Computed values

crystal  symmetry  case  method  remark  result
amorphous Ga-Zn mixed oxide with a molar Ga-to-Zn ratio of 5:1  -  O atom (neighbours Ga at 1.88 Å (which has 4 O), Zn at 2.01 Å (4 O), Ga at 2.05 Å (6 O), Ga at 2.17 Å (4 O); 2.97 Å from the defect) at an O vacancy holding one H (charge 0; as H on metal; the missing O was bonded to 3 Ga and 1 Zn; nearest metals Ga at 1.6 Å, Ga at 1.9 Å, Ga at 2.3 Å, Zn at 2.7 Å and Ga at 3.4 Å)  LAK on r2SCAN geometries  a learned potential made the glass; this form is never the stable one in HSE06  local s spin magnetization inside the PAW sphere 0.004 electrons; spin-up minus spin-down p occupancy of the atom's PAW sphere 0.041 electrons
alpha-quartz silica  P3₂21  bromine on the oxygen site (BrO)  G₀W₀@r2SCAN + r2SCAN relaxation energies  a charge may not be stable; the host's gap may be too narrow; the carriers probably lie mostly on the host's atoms; not converged with the cell's size; not checked against measurements  (+1/0) donor level above the valence band 6.91 eV; (0/-1) acceptor level above the valence band 6.32 eV
(2×2)-O_hcp/Ru(0001) at θ_O = 0.25  -  C atom (bonded to 3 H and N; one of 2 alike) of intact adsorbed HNMe2, coverage 0.99 × 10¹⁴ cm⁻²  r2SCAN ΔSCF on r2SCAN+rVV10 geometries  not checked against measurements  core-level C 1s binding-energy shift (relative to C bonded to 3 H and N in gaseous HNMe2, after adding the adsorbate-free surface's work function) -0.74 eV; initial-state part of the C 1s shift (relative to C bonded to 3 H and N in gaseous HNMe2, after adding the adsorbate-free surface's work function) 1.53 eV; final-state (screening) part of the C 1s shift (relative to C bonded to 3 H and N in gaseous HNMe2, after adding the adsorbate-free surface's work function) -2.27 eV
cubic aluminum phosphide  -  boron interstitial (Bᵢ)  r2SCAN with HSE06 band edges  a lower state may be missing  (+2/+1) double donor level above the valence band 0.68 eV; (+2/+1) double donor level below the conduction band 1.60 eV; (+1/0) donor level above the valence band 1.71 eV; (+1/0) donor level below the conduction band 0.57 eV; (0/-1) acceptor level above the valence band 2.16 eV; (0/-1) acceptor level below the conduction band 0.12 eV
a 3-atom In cluster on a free monolayer of MoS2, with one top S in 16 missing  -  lowest heaped or upright form  r2SCAN+rVV10  the heaped form may be barely stable, or a saddle  shortest intracluster In–In distance 3.08 Å; closest contact with a surface S atom 2.74 Å; net Bader charge of the cluster 1.29 e; Hirshfeld-partitioned net spin moment on the supported cluster 1.0 μB; cluster–support adhesion energy, E_adh (gas-phase cluster fixed in the adsorbed geometry as reference, positive for binding) 1.77 eV
gas-phase dissociative electron attachment e⁻ + RuMe(CO)2 → RuMe(CO)⁻ + CO  -  -  B2GP-PLYP-D3(BJ)//ωB97X-D3(BJ)  not checked against measurements; a ground state's spin is unsure  Eth (thermochemical, 0 K) 0.51 eV
isolated neutral Ti–Ni atom pair  -  lowest-lying state found, taken as positive with the positive pole at Ni  scalar-relativistic r2SCAN  -  dipole at 1.1 Å internuclear separation -3.91 D; dipole at 1.2 Å internuclear separation -3.87 D; dipole at 1.3 Å internuclear separation -0.86 D; dipole at 1.4 Å internuclear separation -0.92 D; dipole at 1.5 Å internuclear separation -1.04 D; dipole at 1.6 Å internuclear separation -1.19 D
gaseous PhCN⁻  -  doublet, anion of: benzonitrile  ωB97X-D3(BJ)  -  Hirshfeld partial charge on nitrogen -0.39 e; Hirshfeld charge of the least positive C atom among those carrying no H -0.12 e; maximum Hirshfeld charge on a single C atom with no attached H 0.00 e; least positive CH fragment charge (Hirshfeld) -0.16 e; highest Hirshfeld charge on any CH group -0.07 e; N Hirshfeld spin population 0.17